Computed values

- OH-terminated α-quartz SiO2(0001) (geminal silanols, 9.7 OH/nm²), etch step (*O)2Si(OH)2 + H2O(g) → (*O)Si(OH)3 + *OH (H2O breaking the Si-O back bond, with a neighbouring group of the surface as the proton's relay), lateral cell size: 1.44 nm²: HSE06-D3(BJ)//r2SCAN+rVV10 with a CCSD(T) cluster correction (remark: r2SCAN+rVV10 missed its lab check on barriers; a higher saddle may lie on the way) E(TS) − E(adsorbed reactants) 2.18 eV, ΔE‡ measured from the separated reactants 1.71 eV, back-reaction barrier 0.74 eV
- Si(100)-(2×1), with one H on each dimer atom, etch step (*Si)2(*SiH)SiH + NF2(g) → (*Si)2(*SiH)Si• + NHF2(g) (NF2• taking H), 1.18 nm² cell: HSE06-D3(BJ)//r2SCAN+rVV10 (remark: this method missed its lab check on barriers; semilocal DFT tends to lower or remove radicals' barriers) E(TS) − E(adsorbed reactants) 0.50 eV, ΔE‡ measured from the separated reactants 0.40 eV, reverse barrier height measured from the adsorbed product state 0.46 eV, effective activation energy E_a,eff (largest rise from any state to any subsequent state, desorption included) 0.50 eV